Simulation summary

[HSE06 hybrid DFT] Ag2SiS3 (space group Cmc2_1), Fe_Si, 1 out of 6 (remark: doubtful: the moment doesn't fit the electron count, so bands are partly filled on this k-mesh): calculated widest band gap in the vicinity of the Fermi level = 1.620 eV, calculated energy separation between the highest filled and lowest empty states = 0.000 eV, M_tot per cell = 4.506 μB, maximum local spin moment = 3.751 μB
[AM05] Ba2V3O9 (space group P21) (remark: doubtful): calculated widest band gap in the vicinity of the Fermi level = 1.895 eV
[N12] Cs4Cu2SbBi (space group Amm2), Zn_Cu, 25% Zn doping (remark: doubtful: the moment doesn't fit the electron count, so bands are partly filled on this k-mesh): calculated widest band gap in the vicinity of the Fermi level = 0.372 eV, calculated energy separation between the highest filled and lowest empty states = 0.000 eV
[HSE06 hybrid DFT] Li3NbO4 (space group I-43m), Sc_Nb, 1 out of 4: calculated widest band gap in the vicinity of the Fermi level = 3.647 eV, calculated energy separation between the highest filled and lowest empty states = 1.262 eV, M_tot per cell = 2 μB, maximum local spin moment = 0.604 μB
[DFT-LDA] K2IrF6 (space group P-3m1): calculated widest band gap in the vicinity of the Fermi level = 2.456 eV, calculated energy separation between the highest filled and lowest empty states = 0.000 eV
[HSE06 hybrid DFT] hexagonal ZnTiO3, Hf_Zn, 12.5% Hf doping: calculated widest band gap in the vicinity of the Fermi level = 3.713 eV, calculated energy separation between the highest filled and lowest empty states = 0.366 eV, M_tot per cell = 1.996 μB, maximum local spin moment = 0.378 μB; vs experiment: undoped ZnTiO3 (R-3): band gap = 3.1 eV
[r2SCAN+D3(BJ)-ATM] Mg2Zn6S7Se (space group P3m1), B substituting for Zn (site 3 of 6), 1 in 18: calculated widest band gap in the vicinity of the Fermi level = 2.756 eV, calculated energy separation between the highest filled and lowest empty states = 0.000 eV
[HSE06 hybrid DFT] MgBeCd2Te4 (space group Cm), neutral Be vacancy, 48-atom cell: calculated widest band gap in the vicinity of the Fermi level = 2.069 eV
[evGW0@r2SCAN] Ga7P2As2Sb3 (space group Cm), Sb_P⁰ (site 2 of 2), simulation box of 28 atoms: calculated widest band gap in the vicinity of the Fermi level = 0.897 eV, calculated energy separation between the highest filled and lowest empty states = 0.897 eV
[DD-RSH-CAM] Rb2NiF4 (space group I4/mmm), V_Rb⁰, simulation box of 28 atoms (remark: doubtful: the run may have ended in a false, metastable or unconverged electronic or spin state): calculated widest band gap in the vicinity of the Fermi level = 3.832 eV, calculated energy separation between the highest filled and lowest empty states = 3.832 eV, maximum local spin moment = 1.863 μB
[HSE06 hybrid DFT] In5P3S3 (space group Pm), Se_P (site 2 of 2), 1 out of 9: calculated widest band gap in the vicinity of the Fermi level = 1.432 eV, calculated energy separation between the highest filled and lowest empty states = 0.000 eV
[HSE06 hybrid DFT] CaPb2O2Cl2, V_O⁰ in a sheet, simulation box of 35 atoms: calculated widest band gap in the vicinity of the Fermi level = 2.063 eV, calculated energy separation between the highest filled and lowest empty states = 2.063 eV